{"formula": "bare Ru(0001)", "case": "Hf atom (bonded to O and 7 C, and to 3 Ru of the surface) of intact adsorbed Hf(MeCp)2Me(OMe), coverage 0.63 per nm²", "xc": "RPBE ΔSCF on r²SCAN+rVV10 geometries", "remark": "not checked against measurements; partly dissociated, with a bond stretched by over 18%; at best metastable, as a reacted form is lower; less sure for a transition metal in a compound", "core-level Hf 4f7/2 binding-energy shift (relative to Hf bonded to O and 11 C in gaseous Hf(MeCp)2Me(OMe), after adding the adsorbate-free surface's work function) [eV]": -0.36}
{"formula": "amorphous HfO2 with 6.7 OH per nm²", "case": "surface Hf atom (bonded to 6 O, and to Br of the adsorbate; 3.1 Å below the adsorbate-free surface's top heavy atom) beside intact adsorbed SiBr4, coverage 0.84 per nm²", "xc": "HSE06 ΔSCF on r²SCAN+rVV10 geometries", "remark": "its lab check passed, but had no case like this; one small patch, and a learned potential made the glass; at best metastable, as a reacted form is lower; less sure for a transition metal in a compound", "hafnium 4f7/2 core-electron binding energy shift (ΔCEBE) from the same level in the substrate [eV]": 0.54}
{"formula": "W(110) (clean surface)", "case": "Hf atom (bonded to 4 N) of intact adsorbed Hf(NEtMe)4, coverage 0.67 per nm²", "xc": "PBEsol ΔSCF on r²SCAN+rVV10 geometries", "remark": "not checked against measurements; less sure for a transition metal in a compound", "core-level Hf 4f7/2 binding-energy shift (relative to Hf bonded to 4 N in gaseous Hf(NEtMe)4, after adding the adsorbate-free surface's work function) [eV]": 0.02}
{"formula": "NH/TiN(111) (1 ML, bulk-continuation N sites)", "case": "Hf atom (bonded to 4 I, and to 3 N of the surface) of intact adsorbed HfI4, coverage 1.08 per nm²", "xc": "r²SCAN ΔSCF on r²SCAN+rVV10 geometries", "remark": "not checked against measurements; an idealized termination; less sure for a transition metal in a compound", "work-function-corrected Hf 4f7/2 binding energy shift vs. Hf with 4 bonded I neighbours in HfI₄ vapour (Φ of the adsorbate-free surface added) [eV]": -4.29, "hafnium 4f7/2 chemical shift (initial-state part, relative to hafnium bonded to 4 I in HfI₄ vapour, after adding the work function of the surface without adsorbates) [eV]": -2.47, "final-state (FS) term of the Hf 4f7/2 CLS (ref. Hf bound to 4 I in HfI₄ gas, adsorbate-free surface WF added) [eV]": -1.82}
{"formula": "Si₀.₅Ge₀.₅(100) passivated with OH on the Si end and H on the Ge end of every dimer, switching sides from one dimer to the next in the row", "case": "Hf atom (in C8H25HfN4; bonded to 4 N, and to O of the surface) of reacted Hf(NMe2)4 (turned into C8H25HfN4 (with H from the slab, on O)), coverage 0.82 per nm²", "xc": "r²SCAN ΔSCF on r²SCAN+rVV10 geometries", "remark": "not checked against measurements; one random arrangement of the alloy; other products may be lower; less sure for a transition metal in a compound", "Hf 4f7/2 BE shift vs. Hf coordinated by 4 N in a free TDMAH molecule [eV]": -0.41, "Hf 4f7/2 core-level shift, initial-state term, relative to Hf with 4 N neighbors in gaseous Hf[N(CH3)2]4 [eV]": 0.66, "hafnium 4f7/2 core-level shift, final-state component, relative to Hf bonded to 4 N in gaseous TDMAH [eV]": -1.07}